Simulation summary

With r²SCAN+rVV10, we obtain for a shorted capacitor of polar (Pca21) Hf0.5Zr0.5O2 (001) between W(110) electrodes (8 cation planes thick, ordered alloy, bcc W strained to fit the film, abrupt single-domain model, polarization counted from cubic fluorite, with Mo in place of the metal of the electrode's first plane at its top interface, polarized toward the top interface, at the interface that the polarization points away from) (remark: not checked against measurements) a 2D density of O(film)···W(electrode) close contacts of 18.9 per nm², a length of the shortest contact between oxygen in the film and tungsten in the electrode of 2.06 Å, an average O–W contact length (O in the film, W in the electrode) of 2.18 Å, a 2D density of Zr(film)···W(electrode) close contacts of 13.9 per nm², a length of the shortest contact between zirconium in the film and tungsten in the electrode of 2.94 Å and an average Zr–W contact length (Zr in the film, W in the electrode) of 3.41 Å.